Simulation summary

atomic B on the W(100) surface, 1.2 B atoms/nm², most stable site by rev-vdW-DF2 → B height above the topmost atoms of the clean surface 0.73 Å, nearest B–W separation 2.25 Å, atoms-in-molecules (AIM) charge of boron -0.90 e
melt-quenched amorphous InGaZnO4 (quench rate 3 K/ps), O atom (bonded to 1 In and 2 Ga; 3.37 Å from the defect) at interstitial H (charge +1; as a hydroxyl; nearest metals Ga at 2.4 Å, Zn at 2.5 Å, In at 2.9 Å, Zn at 3.0 Å and Ga at 3.3 Å) by r²SCAN (remark: not checked against measurements; a learned potential made the glass; without the cell's charged background, about 0.2 eV higher per unit of positive charge; with the core hole its sign may differ) → initial-state O 1s core-level binding energy shift relative to the O average in the defect-free film -0.07 eV, initial-state O 1s core-level shift (CLS) from the same atom's binding energy in the pristine structure 0.00 eV
the gas-phase ligand exchange BBr2CH2CH3 + Zn(C2H5)2 → BBr(CH2CH3)2 + Zn(C2H5)Br by PW6B95-D3(BJ)//ωB97X-D3(BJ) (remark: not checked against measurements) → enthalpy barrier at 298 K with respect to the free reactants on the singlet potential energy surface -5.4 kJ/mol
β-Si3N4 in P6_3/m, Rh_Si defect, charge 0, spin 1/2, about Cs symmetry, nucleus: N with 2 Si at 1.71 to 1.72 Å and 1 Rh at 1.84 Å, 1.84 Å from the atom with the most spin by HSE → isotropic ¹⁴N hfcc 16.0 MHz, dipolar hyperfine coupling T of ¹⁴N (A∥ = A_iso + 2T) 6.58 MHz, CQ(¹⁴N) 0.77 MHz, electric field gradient asymmetry parameter 0.53, net unpaired spin inside the atomic Voronoi polyhedron 0.090 electrons, s contribution to the site's PAW-sphere spin magnetisation 0.006 electrons
a-ZrO2/a-Al2O3 stack, O atom (bonded to 1 H at 0.98 Å and 2 Zr at 2.21 to 2.31 Å; bonded to the added H; 5.4 Å into the amorphous ZrO2 from the interface) at interstitial H (charge +1; 5.1 Å into the amorphous ZrO2 from the interface) in a stack by HSE (remark: one small model of the interface; includes a wider rearrangement of the stack) → ground-state IAO charge of O -0.82 e
reaction HfCpCl3* + H* → HfCl3* + CpH* on Si-terminated HfSi(210) (axes b < c < a) by rev-vdW-DF2 (remark: this method missed its lab check; only an estimate, as no saddle converged) → ΔE‡ from the separately adsorbed reactants 2.36 eV
Hf0.5Zr0.5O2 in the tetragonal P42/nmc structure with Ag replacing 6.25% of the cations, charge-balanced by vacancies on 4.69% of the O sites, fully relaxed Hf15Zr15Ag2O61 supercell, one special quasi-random structure by r²SCAN+rVV10 (remark: the tetragonal cell is distorted, and is tetragonal only on average) → average effective coordination number of O 3.4, mean bond distance of O to its bonded neighbours 2.143 Å
Cl/ML-MoS2 at 8.6 Cl per nm², removal of one surface atom as SCl(g), surface area of 1.40 nm² per cell by rev-vdW-DF2//r²SCAN+rVV10 (remark: not checked against measurements; a rebuilt layer, which a real surface needn't reach; an upper bound) → removal energy at the easiest site found, with any ligands taken from the surface 3.42 eV
reaction Sc(MeCp)3* → Sc(cyclo[C(CH2)CHCHCHCH])(MeCp)2* + H* on Al/Sc-terminated Al3Sc(111) precovered with 3.4 C2H5 per nm², in-plane cell area 2.03 nm² by r²SCAN+rVV10//rev-vdW-DF2 (remark: the same calculation in rev-vdW-DF2 missed its lab check on clean surfaces' barriers; the surface itself rearranges; the layer rearranges into a higher form than its reference, and a lower one may exist) → forward barrier Ea,fwd, referenced to the adsorbed reactant 1.09 eV, ΔETS relative to the clean surface (gas-phase reference for both) 0.80 eV
Ga2O3 glass, one Ne atom, most stable location in one simulation box, center-to-nearest-atom distance in undisturbed glass: 2.45 Å, shortest contact: Ne···O 2.57 Å by rev-vdW-DF2 on r²SCAN+rVV10 geometries (remark: not checked against measurements; a learned potential made the glass) → E(host + dissolved gas) − E(host) − E(free gas) 0.26 eV
Ni in Fm-3m, free-standing 1.73 nm thick (100) film, 10 atomic layers, 300 K, current along [001] by GGA-PBEsol (remark: not checked against measurements; a lower magnetic state may have been missed) → width-normalized ballistic conductance at ΔEF = -0.2 eV 34.9 G₀/nm, width-normalized ballistic conductance at ΔEF = -0.1 eV 35.5 G₀/nm, width-normalized ballistic conductance at ΔEF = +0.1 eV 35.4 G₀/nm, width-normalized ballistic conductance at ΔEF = +0.2 eV 29.3 G₀/nm
clean (001) surface of monoclinic ZrO2, ordered monolayer of the sulfonic acid C10H5F17O3S (R-SO3H → RSO3* + H*, R = 1H,1H,2H,2H-perfluorodecyl, H* on a surface anion), packing density 3.73 molecules/nm², 1 per supercell by BEEF-vdW on rev-vdW-DF2 geometries (remark: this kind of calculation missed its lab check; such changes were mostly too negative; the surface may rebuild to a lower form) → vacuum level shift ΔE_vac on coating, excluding band bending 0.88 eV
alpha-Al2O3, Zn_Al–Zn_Al center, charge 0, spin 1, about Ci symmetry, nucleus: O with 3 Al at 1.83 to 1.94 Å and 1 Zn at 1.91 Å, 3.01 Å from the atom with the most spin, mean of 2 alike by PBEsol on HSE06 geometries (remark: HSE06, which gave the structure, may spread the hole too far) → ¹⁷O hyperfine coupling (Axx + Ayy + Azz)/3 -3.75 MHz, anisotropic part b of the ¹⁷O hyperfine interaction (A∥ = a_iso + 2b) -5.63 MHz, ¹⁷O CQ 2.55 MHz, net unpaired spin inside the atomic Voronoi polyhedron 0.067 electrons
AlH3Cl* + NiCl* -> AlH2Cl* + NiHCl* on Al-terminated NiAl (100) by rev-vdW-DF2 → breaking Al-H bond distance at the TS 2.15 Å, d(H–Ni) at the transition state for the incipient bond 2.06 Å, modulus of the imaginary harmonic frequency of the transition structure on a rigid slab 373 cm⁻¹, net adsorbate charge at the transition state from Bader analysis -3.36 e, ΔE_ZPE‡ for the forward reaction -0.08 eV
hydroxylated wurtzite ZnO(0001) (5.6 bridging OH per nm²) with adsorbed WCl5, molecularly adsorbed at 0.92 per nm² by ωB97M-V//r²SCAN+rVV10 (remark: not checked against measurements; the slab has an unscreened polarization field; at best metastable, as a reacted form is lower in r2SCAN+rVV10; a bond of the surface opens) → E_ads (negative for stable adsorption) -4.82 eV
α-cristobalite SiO2(101) with a single-silanol density of 4.9 nm⁻², band of the Si-O stretch of OH bonded to Si (mixed with the motion of the slab's own bonds; bend of OH bonded to Si; the higher in wavenumber of 2 such; 2 modes per cell) at the reacting site after the step O-H* + SiMe3(OEt) → O-SiMe2(OEt)* + CH4, in-plane cell area of 1.6 nm² by GGA-PBEsol (remark: not checked against measurements; the product may have lower forms) → integrated IR absorption intensity per cell, polarised along the surface normal 10 km/mol
monoclinic HfO2 in P21/c, N on O's site next to Sr on Hf's site, charge +3, on the O site with 3 Hf at 2.04 to 2.14 Å by r²SCAN → Bader partial charge q on one oxygen atom lying 3.2 Å from the defect center -1.32 e, Bader partial charge q on one oxygen atom lying 3.3 Å from the defect center -1.36 e, Bader partial charge q on one oxygen atom lying 3.6 Å from the defect center -1.32 e, Bader partial charge q on one hafnium atom lying 3.6 Å from the defect center 2.59 e, Bader partial charge q on one hafnium atom lying 3.7 Å from the defect center 2.64 e, mean Bader charge per atom for 2 O atoms lying 4.2 Å from the defect center -1.27 e
reaction Ti(CH3CH(CH3)O)2* → Ti(CH3CH(CH3)O)* + CH3CH(CH3)O* on Si/Ti-terminated Ti5Si3(0001) by harmonic transition-state theory on optB88-vdW//rev-vdW-DF2 (remark: the same calculation in rev-vdW-DF2 missed its lab check on barriers; the program warned about an electronic state; the saddle has no imaginary mode on a rigid slab) → lg(k_fwd/s⁻¹) at 200 °C 5.3, lg(k_fwd/s⁻¹) at 300 °C 6.5, lg(k_fwd/s⁻¹) at 400 °C 7.4, log10 of the backward rate constant in site⁻¹ s⁻¹ at 300 °C and unit coverages 2.7
GaAl7N8 in Cm, Gd on Ga's site, an ordered alloy by r²SCAN with HSE06 band edges + a polaron self-interaction correction → ZPL energy for electron capture by the +1 charge state 4.65 eV, relaxation energy E_rel (electron capture, initial charge +1) 0.64 eV, average vibrational quantum for electron capture by a centre of charge +1 71 meV, lower limit on the Huang–Rhys factor for electron capture by a center of charge +1 9.1, configuration-coordinate crossing-point barrier for electron capture by the +1 charge state 6.27 eV, spectral width of the emission at T = 300 K (e⁻ capture, initial q = +1) 0.53 eV
TiO2 in P4_2/mnm, rutile type, shear system (110)[001], other stress components held at zero by r²SCAN (remark: past the first instability in r2SCAN) → relative change in shear-plane spacing at 24.5% shear strain 2.8 %, relative change in shear-plane spacing at 26.2% shear strain 3.3 %, relative change in shear-plane spacing at 28% shear strain 3.8 %
Al(CH3CH(CH2)CH3)3Cl adsorbed on Al/Cu-terminated θ-CuAl2(101) by optB88-vdW//rev-vdW-DF2 (remark: the same calculation in rev-vdW-DF2 missed its lab check) → energy of formation from Al(s), CH4(g), HCl(g) and H2(g) 4.81 eV
C in Fd-3m, Ge_C–Mg_C center, spin magnetic moments of 1 and 0 μB in charge states +1 and 0, respectively by HSE (remark: it has rearranged away from the named sites; such energies were too low in their lab check) → vertical luminescence energy for conduction-band electron capture, initial defect charge +1 4.60 eV, vertical photoionization energy for electron emission from charge state 0 4.93 eV, vertical luminescence energy for valence-band hole capture, initial defect charge 0 0.37 eV, E_opt (vertical), hole photoionization to the valence band from charge +1 0.69 eV
intermediate in the aqueous cleavage of the Si-N bond of Si(OH)3-NHSiH3 (a cluster model of silicon nitride) by acid hydrolysis with H3O⁺, 2 further explicit waters, etchant at 1 mol/L, associative path; at this point: adduct by B3LYP-D4/C-PCM → Si–N distance to the leaving group 1.941 Å
gaseous SbH(NHtBu), name: (tert-butylamido)hydridoantimony by ωB97M-V//ωB97X-D3(BJ) (remark: not checked against measurements) → adiabatic ionization energy 6.74 eV